At the rev-vdW-DF2//r²SCAN+rVV10 level, tricarbonyl(trimethylenemethane)ruthenium adsorbed on a full inhibitor layer of CF3COOH (bound by CF3COOH → C2O2F3* + ½ H2; 6.1 per nm²) on Cu (111), bare (1.48 nm² supercell) (remark: not checked against measurements) shows an energy of molecular adsorption, with negative values meaning bound of -0.26 eV. According to optB88-vdW//r²SCAN+rVV10, bis(cyclopentadienyl)dimethylhafnium adsorbed on a full inhibitor layer of butanethiol (bound by BuSH + OH* → C4H9S* + H2O; 3.3 per nm²) on amorphous HfO2 with 6.7×10¹⁴ OH/cm² (1.19 nm² supercell) (remark: not checked against measurements; one patch of a glass that a learned potential made) has an energy of molecular adsorption, with negative values meaning bound of -0.93 eV. According to r²SCAN+rVV10, tricarbonyl(trimethylenemethane)ruthenium adsorbed on a full inhibitor layer of butylamine (bound by BuNH2 → C4H10N* + ½ H2; 5.6 per nm²), less one molecule per cell, on TiN (100), bare (1.78 nm² supercell) (remark: not checked against measurements; its electronic state is in doubt) has an energy of molecular adsorption, with negative values meaning bound of -0.76 eV. At the r²SCAN+rVV10 level, dicarbonyl(cyclopentadienyl)cobalt adsorbed on methylated amorphous SiO2 (a model of SiOCH), with 2.8 Si-CH3 and 1.4 OH per nm² (1.45 nm² cell) (remark: not checked against measurements; one patch of a glass that a learned potential made; the slab may have a lower form) shows an energy of molecular adsorption, with negative values meaning bound of -0.75 eV. At the rev-vdW-DF2//r²SCAN+rVV10 level, (1-ethyl-1,4-cyclohexadiene)(ethylbenzene)ruthenium adsorbed on a full inhibitor layer of acetylacetone (enol) (bound by Hacac → C5H7O2* + ½ H2; 2.5 per nm²), less one molecule per cell, on Ru (0001), bare (1.57 nm² supercell) (remark: not checked against measurements) shows an energy of molecular adsorption, with negative values meaning bound of -1.02 eV. According to rev-vdW-DF2//r²SCAN+rVV10, bis(ethylbenzene)molybdenum adsorbed on a full inhibitor layer of ethanol (bound by EtOH + OH* → C2H5O* + H2O; 5.4 per nm²), less one molecule per cell, on amorphous Al2O3 with 7.2×10¹⁴ OH/cm² (1.11 nm² supercell) (remark: not checked against measurements; crowded by its periodic images; one patch of a glass that a learned potential made; the slab has a lower form) has an energy of molecular adsorption, with negative values meaning bound of -0.84 eV. At the HSE06-D3(BJ)//r²SCAN+rVV10 level, HfCl4 adsorbed on a full inhibitor layer of butanoic acid (bound by nPrCOOH + NH2* → C4H7O2* + NH3; 4.3 per nm²), less one molecule per cell, on amorphous Si3N4 with 4.3 NH2 and 4.3 NH per nm² (1.16 nm² cell) (remark: not checked against measurements; one patch of a glass that a learned potential made; the slab has a lower form) shows an energy of molecular adsorption, with negative values meaning bound of -1.60 eV. At the optB88-vdW//r²SCAN+rVV10 level, MoOCl4 adsorbed on a full inhibitor layer of ethanol (bound by EtOH → C2H5O* + ½ H2; 5.9 per nm²), less one molecule per cell, on Mo (110), bare (1.54 nm² supercell) (remark: not checked against measurements; the adsorbed precursor is ionized, so this holds only at about one per cell; the reference layer relaxed to a lower form) shows an energy of molecular adsorption, with negative values meaning bound of -2.72 eV. According to rev-vdW-DF2//r²SCAN+rVV10, Mo(CO)6 adsorbed on a full inhibitor layer of benzaldehyde (bound by benzaldehyde → C7H5O* + ½ H2; 2.0 per nm²) on W (110), bare (1.48 nm² supercell) (remark: not checked against measurements) has an energy of molecular adsorption, with negative values meaning bound of -0.37 eV. According to r²SCAN+rVV10, methylsilane adsorbed on Ge(100)-(2×1), with one H on each dimer atom (1.28 nm² cell) (remark: not checked against measurements) has an energy of molecular adsorption, with negative values meaning bound of -0.25 eV. At the HSE06-D3(BJ)//r²SCAN+rVV10 level, (tert-butyl)phosphine adsorbed on adsorbate-free Si0.5Ge0.5(100) with p(2×2) dimer buckling (1.22 nm² supercell) (remark: not checked against measurements; one random arrangement of the alloy) shows an energy of molecular adsorption, with negative values meaning bound of -1.97 eV. At the RPBE//r²SCAN+rVV10 level, H2 adsorbed on bare tetragonal W2N(001), of the β-Mo2N type (1.46 nm² supercell) (remark: not checked against measurements; its electronic state is in doubt; the adsorbed molecule has a nearly broken bond; the slab has a lower form) shows an energy of molecular adsorption, with negative values meaning bound of -0.42 eV. According to optB88-vdW//r²SCAN+rVV10, bis(ethylcyclopentadienyl)ruthenium adsorbed on a full inhibitor layer of butylphosphonic acid (bound by BuPO3H2 + OH* → PC4H10O3* + H2O; 4.5 per nm²), less one molecule per cell, on hydroxylated m-ZrO2(-111) surface (4.5 bridging OH/nm²) (1.33 nm² supercell) (remark: not checked against measurements; the reference layer relaxed to a lower form) has an energy of molecular adsorption, with negative values meaning bound of -1.29 eV. According to optB88-vdW//r²SCAN+rVV10, tricarbonyl(trimethylenemethane)ruthenium adsorbed on a full inhibitor layer of ethanol (bound by EtOH + OH* → C2H5O* + H2O; 4.1 per nm²), less one molecule per cell, on amorphous TiO2 with 4.1×10¹⁴ OH/cm² (1.46 nm² supercell) (remark: not checked against measurements; one patch of a glass that a learned potential made) has an energy of molecular adsorption, with negative values meaning bound of -0.81 eV.